DFT results

According to scalar-relativistic r2SCAN, the Y–Os pair (neutral atoms, isolated) (interaction energy as a fraction of the bare internuclear repulsion, lowest state identified) (remark: not checked against measurements) has a V(r)/[Z₁Z₂e²/(4πε₀r)] at a separation of 0.8 Å of 0.0116, a V(r)/[Z₁Z₂e²/(4πε₀r)] at a separation of 0.9 Å of 0.00781 and a V(r)/[Z₁Z₂e²/(4πε₀r)] at a separation of 1 Å of 0.00523.

According to RPBE, interstitial B at the (114)[1-10] symmetric tilt grain boundary in C11b WSi₂ (area per solute atom of 0.82 nm²) (remark: not checked against measurements) has a ΔW_sep per solute atom (Rice-Wang), solute at the most stable site of either fracture surface, negative for embrittlement of -0.99 eV.

According to r2SCAN, Ga diffusion via vacancies in NiSi [Pnma, #62] (substitutional on the Si site, paired with a Si vacancy, b < a < c setting) (remark: not checked against measurements) has a solute–vacancy binding enthalpy at 0 K (positive when the pair is bound) of -0.05 eV.

At the r2SCAN on HSE06 geometries level, Si on Ga's site next to interstitial F in InGaZnO4 [P2/m] (Ga and Zn ordered in rows, charge +1, spin 1/2, about C1 symmetry, nucleus: Ga with 5 O at 1.87 to 2.13 Å, 3.58 Å from the atom with the most spin) (remark: a lower, rearranged state exists) shows a ⁶⁹Ga quadrupole coupling constant of 6.60 MHz and a ∫(ρ↑ − ρ↓) dV over the atom's Voronoi cell of 0.001 electrons.

According to LDA, t-phase Hf₀.₅Zr₀.₅O₂ (P42/nmc) with 3.12% Ba (cation-site basis) and 1.56% compensating O vacancies (O-site basis) (coherent with the (001) plane of the polar phase at -1% biaxial strain, in its own most stable orientation, one SQS supercell (Zr₁₆Hf₁₅BaO₆₃)) (remark: not checked against measurements; the tetragonal cell is distorted, and is tetragonal only on average) has a min(a_pc, b_pc, c_pc) of 4.949 Å, a second-longest pseudocubic lattice parameter of 5.094 Å and a length of the longest pseudocubic cell edge of 5.165 Å.

According to PBE0-D3(BJ)//ωB97X-D3(BJ), gaseous Mo(C4H6) (name: (butadiene)molybdenum) (remark: a ground state's spin is unsure) has an E_elec(S = 2) − E_elec(S = 1) of -0.07 eV.

According to r2SCAN+rVV10, the reaction SiH2CH3* → SiH(CH3)* + H* (decomposition of an adsorbed fragment; the group's H moves to a surface Ge atom that is three or more bonds from its site, and its Si atom bonds to a surface Ge atom that is two bonds from its site) at the two atoms of one dimer (Ge-SiH2CH3 and Ge-H) on otherwise unpassivated Si(001)-(2×1) with Ge in the topmost layer (2.36 nm² simulation cell) (remark: this method missed its lab check on barriers; a state with two lone dangling bonds may have a lower, spin-polarized form; the saddle may be that of another motion) has an activation energy of 1.46 eV and an E_a,rev of 1.40 eV.

At the optB88-vdW//rev-vdW-DF2 level, atomic chlorine adsorbed on molybdenum (321) with boron preadsorbed at 23.4 atoms/nm² (periodic surface cell of 1.11 square nanometres) (remark: the same calculation in rev-vdW-DF2 missed its lab check on clean surfaces; the surface itself rearranges; the layer rearranges into a lower form than its reference) shows an adsorption energy E_ads (negative = bound) of -3.15 eV and a change in adsorbate binding energy from the clean surface (positive = weakened, negative = strengthened) of 1.53 eV.

At the r2SCAN+rVV10 level, the reaction Al* + F* + HCOOH(g) → Al(HCOO)* + HF(g) at a top Al atom (originally bonded to 3 O and 3 F) on fluorine-passivated α-Al₂O₃(0001) with 15.3 fluorine atoms per nm² (in-plane supercell area: 1.37 nm2) (remark: not checked against measurements) shows a reaction energy of the ligand's uptake of 0.62 eV.

According to r2SCAN+rVV10, a Ni-for-W substitution in 2H-WSe₂ [P6₃/mmc, #194] has a Ni–Se nearest-neighbour bond length for charge +1 of 2.32 Å and a displacement of Ni from the lattice site in charge state +1 of 0.57 Å.

According to transition-state theory on optB88-vdW//r2SCAN+rVV10, H2O adsorbed on a full inhibitor layer of hexanethiol (bound by HexSH → C6H13S* + ½ H2; 6.1 per nm²) on pristine W(110) (supercell area 1.48 nm², p_gas = 10 Pa) (remark: r2SCAN+rVV10 missed its lab check on layers' densities and losses; includes a rearrangement of the surface; the reference surface relaxed to a lower form) has a common logarithm of the fraction of sites occupied by the intact molecule at equilibrium at 250 °C, disregarding reactions of -11.2.

At the r2SCAN+rVV10 level, a freestanding (101)-oriented tetragonal HfO₂ (P42/nmc) thin film with a thickness of 5 cation layers (Miller indices refer to a 3.6 × 3.6 × 5.2 Å cell, 2×1 supercell, clean surfaces) (remark: not checked against measurements) shows a specific surface energy (mean of both faces) of 1.6 J m⁻², an excess energy over the monoclinic bulk crystal (space group P21/c) of 562.0 meV per cation, an energy of the parent bulk crystal relative to the bulk monoclinic (P21/c) phase of 127.8 meV per cation and an abs(E_vac(top face) − E_vac(bottom face)) of 0.00 eV.

At the RPBE//r2SCAN+rVV10 level, the etch step HCl(g) → Cl (on 1 Si) + H (on 1 N) (HCl splitting its H-Cl bond, starting over Si and N) on bare (10-10) surface of β-Si₃N₄ (lateral cell size: 1.32 nm²) (remark: not checked against measurements) shows an initial-state adsorption energy E_ad (negative for binding) of -0.28 eV.

At the CCSD(T)//ωB97X-D3(BJ) level, gaseous IrCl3(NH2) (name: amidotrichloroiridium) (remark: not checked against measurements; spin-contaminated) shows a vertical ionization energy of 9.72 eV.

According to LDA, wurtzite Al₀.₇₅Sc₀.₂₅N alloyed with Gd at 12.5% of the cation sites (zero external stress, single Al₃₀Sc₁₂Gd₆N₄₈ SQS cell, concerted ferroelectric switching via layered hexagonal geometry) has a c-axis spontaneous polarization, half the polarization change on switching of 103.7 μC/cm².

According to ωB97M-V//ωB97X-D3(BJ), gaseous Ni(CO)2(NMe3) (name: dicarbonyl(trimethylamine)nickel) (remark: not checked against measurements; the double hybrid and the other functionals disagree; more diffuse functions might bind the anion more; the ion is at best metastable) has a vertical detachment energy of the anion of 0.02 eV.